Ag3VS3Se (space group R3m), Cd substituting for Ag, 1 in 12 by r2SCAN -> substitutional energy -0.60 eV
MnNi$_{2}$(001) slab (space group No. 141), 16.2-Å-thick slab by r2SCAN -> electron work function 4.61 eV
L12 Pd$_{3}$Sn (space group No. 221), ruthenium replacing tin ($\mathrm{Ru_{Sn}}$), substitution level 1/8 by r2SCAN+rVV10 -> substitutional energy 3.16 eV
Cd7ZnSeTe7 (space group R3m), neutral Te vacancy (site 6 of 7), 48-atom cell by vdW-DF3-opt2 -> theoretical maximum bandgap in the neighbourhood of the Fermi energy 0.624 eV, theoretical E$_{gap}$ (HOMO-LUMO) 0.624 eV
CaLaPd$_{4}$Ga$_{2}$ (space group No. 187) by PET-OMAD-S (machine-learned potential) -> ΔH$_{f}$ -0.77 eV/atom
In4Ga2P3As3 (space group Pm), neutral Ga-on-In antisite (site 1 of 4), 24-atom cell by PBEsol -> theoretical E$_{gap}$ (HOMO-LUMO) 0.081 eV
Ba$_{6}$HfO$_{8}$ (space group No. 225), neutral vacant oxygen site ($\mathrm{Va_{O}}$) (5-fold site), 30-atom cell, μ$_{i}$ = μ$_{i}$(pure element) by MACE-MPA-0+D3(BJ) (machine-learned potential) -> defect formation enthalpy ΔH$_{f}$ 5.24 eV
CsCuF$_{3}$(100) slab (space group No. 140), 9.7-Å-thick slab by rev-vdW-DF2 (remark: doubtful: it includes the strain energy of another functional's geometry) -> surface energy σ 0.37 J/m²